Calculated properties

Pb2SnSTe2 [P3m1] by r2SCAN meta-GGA → lattice parameter a 4.445 Å, c-axis length 11.05 Å
Mg2ZrRh [F-43m], neutral Mg monovacancy (next to 4 Mg and 4 Zr), 32-atom cell by PBEsol+DMFT → long-time d-shell moment in the paramagnet (maximum over sites) 0.046 μ_B, largest instantaneous d-shell magnetic moment 1.155 μ_B
TiTaZnC [R3m], (11-20)-oriented surface, 7.7 Å film by r2SCAN meta-GGA → vacuum work function 3.23 eV
Sc2AsO [R-3m], Cl incorporated on the O sublattice, 14.3% Cl by HSE06 hybrid DFT → D(E) averaged from about 0.4 eV below to about 0.4 eV above EF 0.286 states/eV per atom
Ti2V2Mn [I4/mmm], (110) surface, 6.4 Å film by r2SCAN meta-GGA (remark: doubtful) → vacuum work function 4.48 eV
SrIr2In2 [I4/mmm], (100)-oriented surface, 6.7 Å film by HSE06 hybrid DFT → calculated band gap 0.00 eV
ZrW2O8, As incorporated on the O sublattice (1-fold site) in a sheet, 1 in 24 by r2SCAN+rVV10 (remark: doubtful) → E_vac − E_CBM 6.05 eV
Ti4RuCoCu2 [P4mm], neutral Co-on-Ti antisite (next to 1 Co, 5 Cu and 8 Ti), 32-atom cell by r2SCAN meta-GGA → D(E) averaged from about 0.4 eV below to about 0.4 eV above EF 0.814 states/eV per atom, spin polarization near the Fermi level -5.00 %, total spin moment per cell 6.572 μ_B, maximum spin magnetic moment on a single atom 1.884 μ_B
Cu2HgGeSe2Te2 [Fmm2], (110)-oriented surface, 14.9 Å film by HSE06 hybrid DFT → ionization potential 4.92 eV
Ti3IrRhIn3 [P3], Pt incorporated on the Rh sublattice, 1 in 6 by DFT (PBEsol) → substitution energy -0.34 eV
Zr3AlO [Cmcm] by HSE06 hybrid DFT → D(E) averaged from about 0.4 eV below to about 0.4 eV above EF 0.432 states/eV per atom
InAl3P3Sb [R3m], (11-20) surface, 10.1 Å film by DFT-LDA (remark: doubtful: it includes the strain energy of another functional's geometry) → specific surface energy 0.78 J/m2
MnPt2O6 [P-31m] by PBEsol+SOC → maximum spin magnetic moment on a single atom 2.776 μ_B, magnitude of the largest atomic orbital magnetic moment 0.022 μ_B
VP4 [C2/c], (001) surface, 5.4 Å film by r2SCAN meta-GGA → vacuum work function 5.19 eV
Sr2ZrO4 [Pbam] by MACE-MPA-0 (machine-learned potential) → volume per atom 15.4 Å3/atom
ZnBi2O6 [P-31m], (11-20)-oriented surface, 10.9 Å film by r2SCAN meta-GGA → ionization potential 8.04 eV
InGa3AlP5 [Cm] by r2SCAN meta-GGA (remark: doubtful) → conduction-band effective mass 0.38 m_e
Cd3Hg2Se2Te3 [Cm], vanadium incorporated on the Cd sublattice (next to 4 Te), 1 in 9 by DFT-LDA (remark: doubtful: the moment doesn't fit the electron count, so bands are partly filled on this k-mesh) → total spin moment per cell 2.75 μ_B, maximum spin magnetic moment on a single atom 2.839 μ_B
Sb4SSe3Te2 [Cm], neutral S-on-Sb antisite (site 2 of 4), 30-atom cell, from the pure elements by r2SCAN+D3(BJ) → E_form 1.50 eV
BiGaO3 [Pnma] by N12-SX (remark: doubtful) → conduction-band effective mass 0.80 m_e
YRh4Ga6 [P-6m2], Pt substituting for Rh (9-fold site), 1 in 12 by PET-OMat-S (machine-learned potential) → substitution energy -0.33 eV
montroydite (HgO) [Pnma], Cd substituting for Hg, 1 in 16 by MS-PBEl (remark: doubtful: it includes the strain energy of another functional's geometry) → substitution energy -1.00 eV
La2Au6Al [P-3m1], neutral H at an interstitial site, 27-atom cell, from the pure elements by rMS-RPBEl (remark: doubtful: it includes the strain energy of another functional's geometry) → E_form 1.36 eV
MnFe3 [P63/mmc], Ru substituting for Fe, 1 in 18 by r2SCAN meta-GGA (remark: doubtful: the cells may differ in a second way, such as a distortion that only some of them made, so their differences needn't come from the stated change) → substitution energy -0.05 eV